Calculated properties

1. first intermediate in the aqueous cleavage of the Ge-Ge bond of Ge(OH)F2-GeH3 (a cluster model of germanium) by water, 3 further explicit waters, in pure water, associative path; at this point: adduct: B3LYP-D4/C-PCM Ge-Ge distance (bond to the leaving group) 2.434 Å
2. amorphous InGaZnO_x (In/Ga/Zn molar ratio 4/1/1), In atom (bonded to 5 O; to 6 O without the defect; 2.37 Å from the defect) at an O vacancy (charge +2; the missing O was bonded to 3 In; nearest metals In at 2.3 Å, In at 2.4 Å, In at 2.8 Å, In at 3.6 Å and In at 3.6 Å): r2SCAN (remark: such values missed their lab check, which had only other elements; a learned potential made the glass; includes a lasting rearrangement of the glass; the sign means little, as η is near 1) quadrupole coupling C_Q of ¹¹⁵In 187 MHz, field-gradient asymmetry η 0.93
3. tetragonal intermetallic CuAl₂ (space group I4/mcm), Cd diffusing by the vacancy mechanism, Al-substitutional, in a pair with V_Al, rich limits at Δμ_i = 0 or zero vacancy formation energy, whichever is reached first, without other compounds: r2SCAN (remark: this method missed its lab check; an upper bound; diffusion in real samples may be far faster) activation energy of diffusion with equilibrium vacancies (Cu-rich) 1.58 eV, activation energy of diffusion with equilibrium vacancies (Al-rich) 1.82 eV
4. adsorbed Sb monomer on clean α-Al₂O₃(0001): PBEsol (remark: the same calculation in r2SCAN+rVV10 missed its lab check on barriers) hopping diffusion barrier in the easiest direction 0.521 eV
5. GeH₄ on clean GaN(10-10), coverage 1.01 per nm², reacted: split into GeH3 (on N) and H (on Ga), 1 Ge-H bond opened: r²SCAN+rVV10 (remark: not checked against measurements; other products may be lower) reactive adsorption energy from the gas (negative if exothermic) -2.04 eV
6. hydroxylated m-HfO₂(-111) surface with terminal OH, bridging OH and H₂O coverages of 2.3, 2.3 and 2.3 nm⁻², C atom (bonded to O and 2 C, and to O of the surface) of intact adsorbed hexafluoroacetylacetone (enol), at a coverage of 0.76/nm²: PBEsol ΔSCF on r²SCAN+rVV10 geometries (remark: not checked against measurements; at best metastable, as a reacted form is lower; a bond of the surface opens) core-level C 1s binding-energy shift (relative to C bonded to O and 2 C in gaseous Hhfac, 1.31, 1.36 and 1.52 Å from its heavy neighbours) -0.93 eV
7. Ge DB backed by three Ge atoms near the Ge(001)/GeO₂ interface, 0.9 Å into the Ge from interface 1, total charge 0, reaction: among the atoms of Ge• + NH3, a step that breaks Ge-Ge and N-H and forms Ge-H and Ge-N: RPBE (remark: one path at one site in one model; a more direct path may be much lower; may include a change elsewhere in the stack; more than one step, with one saddle converged; not checked against measurements) energy of the transition state relative to the neutral dangling bond alone and NH3 in the gas 2.73 eV
8. amorphous InGaZnO_x (In/Ga/Zn molar ratio 4/2/3), In atom (with a share of the trapped electrons; neighbours O at 2.15, 2.17, 2.18, 2.22 and 2.38 Å; nearest metal In at 3.16 Å; 1.99 Å from the defect) at an O vacancy holding one H (charge -1; as H on metal; the missing O was bonded to 3 In and 1 Zn; nearest metals In at 2.0 Å, In at 2.0 Å, Zn at 2.3 Å, In at 2.7 Å and Zn at 3.2 Å): LAK on r²SCAN geometries (remark: such values missed their lab check, which had only other elements; a learned potential made the glass; it may ionize in a larger cell; metals trap two of the electrons, and in HSE06 such forms are almost never as stable as charge +1) quadrupole coupling C_Q of ¹¹⁵In 168 MHz, field-gradient asymmetry η 0.41
9. the gas-phase insertion RuF5 + SiCl2 → Ru(SiCl2F)F4: ωB97M-V//ωB97X-D3(BJ) (remark: this method missed its lab check on transition metals' reaction enthalpies; a species has a lower, rearranged form) reaction enthalpy at 298 K -430.2 kJ/mol, Gibbs energy of reaction at 100 °C and 1 bar -370.1 kJ/mol, Gibbs energy of reaction at 200 °C and 1 bar -352.9 kJ/mol, Gibbs energy of reaction at 300 °C and 1 bar -335.7 kJ/mol, Gibbs energy of reaction at 400 °C and 1 bar -318.5 kJ/mol
10. bare Mo(110), C atom (bonded to 3 H and Al, and to Mo of the surface) of intact adsorbed AlMe2(OiPr), coverage 0.89 per nm²: RPBE ΔSCF on r²SCAN+rVV10 geometries (remark: not checked against measurements; at best metastable, as a reacted form is lower) core-level C 1s binding-energy shift (relative to C bonded to 3 H and Al in gaseous AlMe2(OiPr), 1.95 Å from its heavy neighbour, after adding the adsorbate-free surface's work function) -1.60 eV
11. amorphous phase of Ru₅₄Ta₃₆C₁₀, formed by rapid cooling of the melt: r²SCAN on PBEsol geometries (remark: a learned potential made the glass) density of states at the Fermi level 0.69 states/(eV atom)
12. Ge in place of one Si atom 2.1 Å below the Sc-terminated ScSi(010) surface, axes c < a < b: rev-vdW-DF2 (remark: this method missed its lab check on pure metals; run without spin, though it may be magnetic; reference state: run without spin, though it may be magnetic) segregation energy (from the like site 5.4 Å deep, negative if this site is favored) -0.01 eV
13. Mn at the Σ9 (221)[1-10] symmetric tilt boundary in face-centred cubic Rh, solute in place of Rh, solute density per area 4.62 nm⁻²: PBEsol magnetic moment of the Mn solute 3.07 μB
14. Ga-doped antipolar orthorhombic Pbca Hf₀.₅Zr₀.₅O₂ with 12.5% Ga on the cation sites and 3.12% charge-compensating O vacancies on the O sites, in-plane lattice fixed to the polar phase's (111) plane at -2% biaxial strain, most stable orientation of this phase, one Hf₁₄Zr₁₄Ga₄O₆₂ special quasirandom structure: r²SCAN+rVV10 mean Bader charge of Ga 2.02 e, mean Bader charge of Hf 2.71 e, mean Bader charge of Zr 2.68 e, mean Bader charge of O -1.35 e
15. nitrogen diffusing through bulk tungsten: RPBE (remark: the same calculation in r2SCAN missed its lab check) activation energy including any defect formation 0.68 eV
16. amorphous InGaZnO_x (In/Ga/Zn molar ratio 1/2/1), Ga atom (bonded to 4 O at 1.82 to 1.88 Å) (the lower in coupling of 2 such), defect-free quenched configuration #7: r²SCAN with semicore states (remark: such values missed their lab check; a learned potential made the glass) quadrupole coupling C_Q of ⁷¹Ga -22.3 MHz
17. amorphous oxide of Ga and Zn in the atomic ratio 1:5, Ga atom (with a share of the trapped electrons; neighbours O at 1.91, 1.93 and 2.00 Å; nearest metal Zn at 2.60 Å; 1.48 Å from the defect) at an O vacancy (charge 0; the missing O was bonded to 1 Ga and 2 Zn; nearest metals Ga at 1.5 Å, Zn at 1.5 Å, Zn at 2.2 Å, Zn at 3.2 Å and Zn at 3.6 Å): LAK ΔSCF on r²SCAN geometries (remark: not checked against measurements; a learned potential made the glass) core-level Ga 2p binding-energy shift (relative to its element's mean in the defect-free film) -0.42 eV
18. GeSe glass, reaction Ge-Se + H2O → Ge-OH + H-Se of one molecule with one Ge-Se bond, at one 2.47 Å bond picked as typical, with the attacked Ge bonded to 2 Se and 2 Ge, and the leaving Se to 3 Ge at angles of 111° and 116° to the bond: r²SCAN+rVV10 (remark: this method missed its lab check on reaction energies; a learned potential made the glass) free energy of reaction (each gas at 1 bar, 25 °C) 1.38 eV, free energy of reaction (each gas at 1 bar, 400 °C) 1.92 eV, free energy of reaction (each gas at 1 bar, 900 °C) 2.58 eV
19. hydroxylated wurtzite ZnO(0001), with 5.6 bridging OH per nm², surface O atom (bonded to H and Zn; accepting an H bond from O; 0.7 Å above the adsorbate-free surface's top heavy atom) beside reacted H2O2 (split into HO2 (on Zn) and H (on O)), coverage 0.92 per nm²: r²SCAN+rVV10 (remark: the slab has an unscreened polarization field; other products may be lower) bond length O-H 0.96 Å, bond length O-Zn 1.93 Å, hydrogen-bond length from H to its acceptor (accepted from O) 1.43 Å
20. a shorted capacitor of polar (Pca21) ZrO2 (001) between Ti-ended TiN(111) electrodes, 8 cation planes thick, rock-salt TiN strained to fit the film, abrupt single-domain model, polarization counted from cubic fluorite, with 1 O removed for each outermost cation at its top interface, polarized away from the top interface, at the interface that the polarization points away from: r²SCAN+rVV10 (remark: not checked against measurements) distance from the film's outermost cations to the electrode's first plane 2.70 Å, buckling of the electrode's first plane 0.03 Å, Bader charge of the nearer half of the electrode -0.45 e/nm²
21. baddeleyite (ZrO₂), Sr-Ta pair (Sr_Zr–Ta_Zr), charge 0, spin 1/2, about C1 symmetry, nucleus: Ta with 7 O at 1.86 to 2.26 Å, part of the defect, 3.92 Å from the atom with the most spin: PBEsol on HSE06 geometries (remark: this charge is never the stable one) net spin on the atom (in its Voronoi cell) 0.000 electrons
22. amorphous oxide of In and Zn in the atomic ratio 5:1, O atom (bonded to 4 In at 2.07 to 2.55 Å), defect-free quenched configuration #3: LAK on r²SCAN geometries (remark: such values missed their lab check; a learned potential made the glass) quadrupole coupling C_Q of ¹⁷O 3.23 MHz
23. heterogeneous reaction TiI₄(gas) + 2 SiHCl₃(gas) + 4 H₂(gas) → TiSi₂(solid) + 6 HCl(gas) + 4 HI(gas): RPBE//rev-vdW-DF2 (remark: this method missed its lab check, putting depositions too far uphill) electronic reaction energy 7.08 eV, reaction free energy with each gas at 1 bar (200 °C) 4.94 eV, reaction free energy with each gas at 1 bar (300 °C) 4.53 eV, reaction free energy with each gas at 1 bar (400 °C) 4.11 eV
24. regular Si-N bond near the interface of Si₃N₄ on the polar faces of Al₀.₂₅Ga₀.₇₅N, 1.1 Å into the amorphous Si3N4 from interface 2, the N face, (000-1), of Al0.25Ga0.75N against Si3N4, total charge 0, reaction: Si-N + H2O → Si-OH + H-N: r2SCAN (remark: one path at one site in one model; the bonds that change differ from those named; an end point may not be fully relaxed; may include a change elsewhere in the stack; not checked against measurements) energy of the initial state relative to the neutral site alone and H2O in the gas -0.13 eV